{"compound": "4H-SiC", "space_group": "P63mc", "system": "Mg on Si's site next to vanadium (V, which isn't a vacancy) on Si's site, 4H polytype, charge +1, spin 1, on the hexagonal site of Si and the quasi-cubic site of Si, about Cs symmetry, nucleus: V with 4 C at 1.82 to 1.97 Å, part of the defect, 3.82 Å from the atom with the most spin", "method": "r2SCAN on HSE06 geometries", "integrated spin magnetization in the atom's Voronoi volume [electrons]": -0.009}
{"compound": "baddeleyite-type HfO₂", "system": "Nb_Hf-Fᵢ, charge +1, spin 1/2, about C1 symmetry, nucleus: Hf with 7 O at 2.05 to 2.26 Å, 3.01 Å from the atom with the most spin", "method": "r2SCAN on HSE06 geometries", "integrated spin magnetization in the atom's Voronoi volume [electrons]": -0.006}
{"compound": "Si-I", "system": "Bi_Si defect, charge 0, spin 1/2, about Td symmetry, nucleus: Si with 4 Si at 2.36 Å, 3.86 Å from the atom with the most spin, mean of 12 alike", "method": "PBEsol on HSE06 geometries", "remark": "the cell is far too small for this state", "integrated spin magnetization in the atom's Voronoi volume [electrons]": 0.009}
{"compound": "ordered Hf₀.₅Zr₀.₅O₂", "space_group": "Pc, #7", "system": "La_Zr-Ti_Hf, polar orthorhombic phase, Hf and Zr in alternate (001) planes, charge -2, spin 1/2, about C1 symmetry, nucleus: Hf with 7 O at 2.04 to 2.23 Å, 3.49 Å from the atom with the most spin", "method": "DD-PBE0 on HSE06 geometries", "integrated spin magnetization in the atom's Voronoi volume [electrons]": 0.001}